Computed values

With hybrid DFT (HSE06), we obtain for tungsten substituting for gallium (W_Ga) in monoclinic Ga2O3 (charge +2, spin 1/2, on the Ga site with 6 O at a mean 2.00 Å, about Cs symmetry, nucleus: Ga with 6 O at 1.90 to 2.12 Å, 3.14 Å from the atom with the most spin, mean of 2 alike) a ⁶⁹Ga quadrupole coupling constant of 13.6 MHz, a quadrupole asymmetry parameter of 0.44, a spin-up minus spin-down electron count in the atom's Voronoi cell of 0.014 electrons, a net s-electron spin within the atom's projector augmented-wave sphere of 0.010 electrons, a p-orbital spin population in the atom's PAW sphere of 0.006 electrons and a d contribution to the site's PAW-sphere spin magnetisation of 0.001 electrons.
With PBE0-D3(BJ)//ωB97X-D3(BJ), we obtain for the gas-phase dissociative electron attachment e⁻ + W(CO)4(PH3) → W(CO)3(PH3)⁻ + CO (remark: not checked against measurements) a thermodynamic threshold energy at 0 K of 0.52 eV.
With r2SCAN molecular dynamics, we obtain for a lattice Si atom given an initial recoil energy in Si (Fd-3m) (E_PKA = 15.7 eV, single run, coordination 4 Si, 144-atom box, 0 K, recoil angle ≈3° to [100] and 52° to a PKA-to-neighbor bond vector, impact parameter b = 1.9 Å for Si 1.4 Å ahead) an E_kin of the PKA at 3.26 fs of 14.94 eV, an E_kin of the PKA at 5.51 fs of 13.73 eV, an E_kin of the PKA at 7.86 fs of 12.21 eV, an E_kin of the PKA at 11.67 fs of 9.99 eV, an E_kin of the PKA at 17.34 fs of 8.17 eV and an E_kin of the PKA at 24.99 fs of 7.60 eV.
With transition-state theory on rev-vdW-DF2//r2SCAN+rVV10, we obtain for the reaction O-H* + HfCl4 → O-HfCl3* + HCl at a full inhibitor layer of acetylacetone (enol) (bound by Hacac + OH* → C5H7O2* + H2O; 3.6 per nm²) on amorphous Al2O3 surface with an OH density of 7.2 nm⁻² (cell footprint 1.11 nm², gas pressure set to 10 Pa) (remark: not checked against measurements; one patch of a glass that a learned potential made; the slab has a lower form; with estimated vibrations) a lg(k/s⁻¹) for the reaction starting from the adsorbed state, 250 °C of -9.4.
With PBEsol ΔSCF on HSE06 geometries, we obtain for an O atom (bonded to 1 H at 0.97 Å and 1 Ge at 1.73 Å with an angle of 110°; 4.0 Å into the amorphous GeO2 from the interface) in a stack of GeO2 on (001) germanium (model 2) (remark: atoms' shifts narrowly missed their lab check; one small model of the interface) an O 1s binding energy shift relative to the average inside the amorphous GeO2 of -0.12 eV, an initial-state contribution to the O 1s core-level shift relative to the mean line inside the amorphous GeO2 of -0.51 eV and a final-state screening component of the O 1s XPS shift from the mean line in the bulk-like region of the amorphous GeO2 of 0.39 eV.
Calculations on dicobalt hexacarbonyl tert-butylacetylene adsorbed on bare cubic TaN(100), distorted (coverage 0.65 per nm², intact) with r2SCAN+rVV10 (remark: a lower magnetic state wasn't used; partly dissociated, with a bond stretched by over 18%; the thin slab distorts; the surface is metastable, as it has a lower form) yield a surface preparation energy (distortion to the adsorption geometry) of 3.87 eV, an E_def(adsorbate) of 4.34 eV, an interaction energy of the deformed adsorbate and surface of -13.55 eV and a ΔEc,nl on adsorption (nonlocal dispersion term) of -1.14 eV.
With transition-state theory on optB88-vdW//r2SCAN+rVV10, we obtain for the reaction MoCl5 → MoCl4* + Cl* at a full inhibitor layer of ethanol (bound by EtOH + OH* → C2H5O* + H2O; 4.1 per nm²), less one molecule per cell, on amorphous TiO2 surface with an OH density of 4.1 nm⁻² (cell footprint 1.46 nm², gas pressure set to 10 Pa) (remark: not checked against measurements; from a constrained structure, not a true saddle; one patch of a glass that a learned potential made; the constraint may raise the top; with estimated vibrations) a lg(k/s⁻¹) for the reaction starting from the adsorbed state, 400 °C of 11.4.
With harmonic transition-state theory on optB88-vdW//rev-vdW-DF2, we obtain for SiI3CH2CHCH2* dissociation into CH2CHCH2* and SiI3* on the Ni/Si-terminated NiSi(111) surface (remark: the same calculation in rev-vdW-DF2 missed its lab check on barriers) a log10 of the forward rate constant in s⁻¹ at 200 °C of 1.1, a log10 of the forward rate constant in s⁻¹ at 300 °C of 3.4, a log10 of the forward rate constant in s⁻¹ at 400 °C of 5.1, a 300 °C reverse rate constant per site at unit coverages, log10(k/s⁻¹) of -8.6 and a log10 of the reactive sticking coefficient at 300 °C of -0.1.
Calculations on the gas-phase reaction Ru(EtCp)(dmpd) + HF → Ru(EtCp)F + Hdmpd (dmpd: 2,4-dimethylpentadienyl) with transition-state theory on r2SCAN-D4//PBE0-D3(BJ) (remark: not checked against measurements; the saddle lies below the separated products; the barrier from the reactants' complex may be much higher) yield a log10 of the effective first-order rate constant in s⁻¹ for 100 Pa of coreactant at 200 °C of -6.0, a log10 of the effective first-order rate constant in s⁻¹ for 100 Pa of coreactant at 300 °C of -3.1 and a log10 of the effective first-order rate constant in s⁻¹ for 100 Pa of coreactant at 400 °C of -1.0.
With HSE06+rVV10 on r2SCAN+rVV10 geometries, we obtain for one K atom on free-standing single-layer h-BN with a tetravacancy (one N and its three neighbours) where O replaces each of the 6 rim atoms (remark: the same calculation in r2SCAN+rVV10 missed its lab check) a −ΔE_ads at the most stable site, relative to the free atom of 0.97 eV, an energy of the transition state for crossing the sheet, with the free atom as zero of -0.82 eV, an energy at the most stable site relative to an adatom on the pristine sheet of -0.78 eV and an energy of the penetration transition state referenced to the adatom on the pristine sheet of -0.63 eV.
Calculations on the reaction MoOF4 → MoF4* + O* on bare W(110) (1.13 nm² cell) with RPBE//r2SCAN+rVV10 (remark: not checked against measurements; a structure isn't fully relaxed) yield an adsorbed-product state energy with respect to the isolated reactants of -2.83 eV.
With r2SCAN on HSE06 geometries, we obtain for the boron–oxygen complex (B_Si–O_i) in 4H-SiC (4H polytype, charge 0, spin 1/2, on the hexagonal site of Si, about C1 symmetry, nucleus: B with 1 O at 1.38 Å and 2 C at 1.59 Å, part of the defect, 2.59 Å from the atom with the most spin) (remark: in a test radical the isotropic part was over 25% off the all-electron value) an isotropic component of the boron-11 hyperfine interaction of -1.77 MHz and an axial part b of the boron-11 hyperfine tensor (where A∥ = a + 2b) of 2.26 MHz.
Calculations on the reaction Ir(EtCp)(cod)* → Ir(cyclo[C(CHCH3)CHCHCHCH])(cod)* + H* on Ir(111) precovered with 0.6 (EtCp) per nm² (1.61 nm² cell, cod: 1,5-cyclooctadiene) with rev-vdW-DF2 yield a d(C–H) at the transition state for the bond being cleaved of 1.42 Å, a magnitude of the imaginary frequency at the transition state in the rigid-slab approximation of 740 cm⁻¹, a net QTAIM charge on the adsorbate in the transition state of 0.22 e and a ZPE difference between transition state and initial state of -0.11 eV.
With HSE06 (relaxed in HSE06), we obtain for N on O's site in amorphous In-Zn oxide (In:Zn = 1:5) (mean over sites) (remark: a learned potential made the glass; not checked against measurements, and a related check on crystals missed; the sites that gave a value needn't be typical) a ΔE for filling V_O with ½N2 (q = 0 → -1, EF = E_CBM, negative if favorable) of 0.62 eV and a ΔE for filling V_O with ½N2 (q = +2 → -1, EF = E_CBM, negative if favorable) of 0.90 eV.
Calculations on the gas-phase dissociative ionization e⁻ + Rh(allyl)3 → Rh(allyl)2⁺ + allyl + 2 e⁻ with B2GP-PLYP-D3(BJ)//ωB97X-D3(BJ) (remark: not checked against measurements) yield a thermodynamic threshold energy at 0 K of 8.56 eV.
Calculations on Hf interstitial near the m-HfO2(001)/a-SiO2 interface (distance to interface 2 = 1.1 Å, in a-SiO2, CN(O) = 5 at q = +4, CN(O) = 6 at q = -2) with hybrid DFT (HSE06) (remark: one site in one model; the defect moves or rebonds away from this site) yield an integrated spin density in charge state +2 of 0.00 μB, a shortest bond distance from the Hf atom, to a neighbouring O, charge state +2 of 1.96 Å and an IAO charge of the Hf atom, charge state +2 of 1.61 e.
With hybrid DFT (HSE06), we obtain for V_O defect in amorphous In-Ga oxide, In/Ga = 3/1 (remark: a learned potential made the glass; not checked against measurements; the RPA puts such levels lower in energy; some of its traps are shallow in r2SCAN, and may ionise in a larger cell) a SD over samples of the (+2/0) charge-transition level between the most stable sites of each charge of 0.12 eV.
Calculations on the reaction Si2H6(g) → Si2H5* + H* (dissociative adsorption) at the two atoms of one dimer (bare Ge and bare Ge) on otherwise H-covered Si(001) with a (2×1) reconstruction (2.36 nm² surface cell) with transition-state theory on rev-vdW-DF2//r2SCAN+rVV10 (remark: r2SCAN+rVV10 missed its lab check on barriers) yield a log rate (base 10, s⁻¹ per free site) with the gas at 1 Torr as the initial state, at 400 °C of 0.5, a log rate (base 10, s⁻¹ per free site) with the gas at 1 Torr as the initial state, at 600 °C of 0.9, a log rate (base 10, s⁻¹ per free site) with the gas at 1 Torr as the initial state, at 800 °C of 1.1, a log rate (base 10, s⁻¹ per free site) with the gas at 1 Torr as the initial state, at 1000 °C of 1.3, a log10 of the rate coefficient in s⁻¹ for crossing the barrier out of the adsorbed state at 400 °C of 8.6 and a log10 of the rate coefficient in s⁻¹ for crossing the barrier out of the adsorbed state at 600 °C of 9.4.
Calculations on an In atom (bonded to 5 O; to 6 O without the defect; 2.69 Å from the defect) at an O vacancy (charge 0; the missing O was bonded to 3 In; nearest metals In at 1.8 Å, In at 1.9 Å, In at 2.7 Å, Zn at 3.0 Å and Zn at 3.3 Å) in amorphous In-Zn oxide (In:Zn = 1:1) with DFT (r2SCAN) (remark: such values missed their lab check, which had only other elements; a learned potential made the glass) yield a ¹¹⁵In NQCC (C_Q) of 169 MHz and a η (EFG) of 0.76.
Calculations on Sn_Rh at the (111) intrinsic stacking fault in Rh (Fm-3m) with PBEsol on r2SCAN geometries (remark: not checked against measurements) yield an E_seg at the site nearest the fault plane, negative for binding of -0.109 eV.
Calculations on an isolated slab with 8 metal-atom layers built from bulk P21/c ZrO2 in the (110) orientation (1 substitutional (NH)_O per 39 Å² of each surface) with HSE06 on r2SCAN+rVV10 geometries (remark: not checked against measurements; sensitive to the arrangement of H; the k-mesh can miss a band edge) yield an electron affinity E_vac − EC (bulk EC, avg. of both faces) of 1.25 eV.
Calculations on an N vacancy near the interface of Si3N4 on polar GaN surfaces (1.4 Å into the amorphous Si3N4 from interface 2, the N face, (000-1), of GaN against Si3N4, total charge +1, reaction: the N vacancy + H2 → 2 H on its cations) with DFT (r2SCAN) (remark: one path at one site in one model; the bonds that change differ from those named; the reactants have a lower arrangement; not checked against measurements) yield an Ea (forward) of 0.69 eV and a ΔE_rxn of -0.45 eV.
With r2SCAN-D4/SMD//B3LYP-D4 with no outer waters, we obtain for the aqueous conversion of [Co(C2H6O7P2)(H2O)4] (octahedral, quartet, ligand bound by 2 phosphoryl O, protonated at alcohol O and phosphoryl O ×2) to [Co(C2H6O7P2)(H2O)5] (octahedral, quartet, ligand bound by 1 phosphoryl O, protonated at alcohol O and phosphoryl O ×2) (balanced by liquid water; ligand, in any protonation state: 1-hydroxyethane-1,1-diphosphonate) (remark: not checked against measurements) a change in standard Gibbs free energy at 25 °C of 6.3 kJ mol⁻¹.
With r2SCAN+rVV10, we obtain for Zr(NMe2)4 adsorbed on bare CoSi2(111), ending in a Si-Co-Si trilayer (molecular adsorption, coverage 0.91 nm⁻²) a shortest Zr-Co bond length between adsorbate and surface of 3.20 Å, a shortest N-Si bond length between adsorbate and surface of 1.86 Å, a largest change in Zr–N bond distance upon adsorption of 0.273 Å, a largest change in C–N bond distance upon adsorption of 0.033 Å and a largest change in C–H bond distance upon adsorption of -0.013 Å.
With DD-RSH-CAM, we obtain for Y on Ge's site in α-quartz GeO2 (P3121) (remark: the host's gap may be too wide; this method missed its lab check) an E(0/-) - E_VBM of 3.80 eV and an E_CBM - E(0/-) of 4.86 eV.
With ωB97M-V/SMD//B3LYP-D4 with no outer waters, we obtain for the VO3Cl²⁻ ion in water solution (T-4 geometry, singlet spin state) an IAO charge on V of 1.26 e, a Knizia IAO charge on the ligated Cl atom of -0.60 e and an avg. O(oxo) IAO charge of -0.89 e.
With r2SCAN-D4//ωB97X-D3(BJ), we obtain for the gas-phase electron-impact dissociative ionization MoCl(OH) + e⁻ → OH⁺ + MoCl + 2e⁻ (remark: not checked against measurements) a thermodynamic threshold energy at 0 K of 17.00 eV.
With PBE0-D3(BJ), we obtain for the gas-phase reaction Sn(OtBu)4 + NH3 → Sn(NH2)(OtBu)3 + tBuOH (remark: not checked against measurements; the saddle lies below the separated products; the barrier from the reactants' complex may be much higher) a Δ‡H (one step, 298 K, from separated reactants) of 23.3 kJ mol⁻¹ and an activation entropy ΔS‡ at 298 K and 1 bar, elementary step, referenced to the isolated reactants of -160 J/(mol K).
With r2SCAN+rVV10, we obtain for polar orthorhombic (Pca21) Hf0.5Zr0.5O2 with Ga on 6.25% of the cation sites and compensating vacancies on 1.56% of the O sites ((001) film at -3% biaxial strain, one quasi-random Hf15Zr15Ga2O63 cell, lowest unconstrained path found for polarization reversal in 32 formula units) (remark: not checked against measurements; the path passes a structure below both polar states) an energy barrier to polarisation reversal, ΔEb of 27.4 meV per formula unit.
With scalar-relativistic ωB97M-V, we obtain for an isolated neutral Ni–Cs atom pair (b = 0 trajectory on the lowest electronic state found, as a function of relative translational energy) (remark: not checked against measurements) an internuclear separation at closest approach for E = 1000 eV of 0.635 Å and an internuclear separation at closest approach for E = 3000 eV of 0.4552 Å.
With DD-r2SCAN, we obtain for zirconium substituting for hafnium (Zr_Hf) in ferroelectric orthorhombic HfO2 (global-minimum configuration found for each charge state) (remark: not checked against measurements) an E(0/-) - E_VBM of 6.15 eV, a d(ET − EV)/dp, 0/-1 level of 20 meV/GPa and a pressure coefficient of the depth of the (0/-1) charge transition level below the conduction band edge of -9 meV/GPa.
With harmonic transition-state theory on rev-vdW-DF2, we obtain for the reaction Ni(EtCp)2* → Ni(cyclo[C(CHCH3)CHCHCHCH])(EtCp)* + H* on Ni(111) (remark: this method missed its lab check on barriers) a log10 of the forward rate constant in s⁻¹ at 200 °C of 9.6, a log10 of the forward rate constant in s⁻¹ at 300 °C of 10.2, a log10 of the forward rate constant in s⁻¹ at 400 °C of 10.7, a 300 °C reverse rate constant per site at unit coverages, log10(k/s⁻¹) of -5.6 and a log10 of the reactive sticking coefficient at 300 °C of 0.0.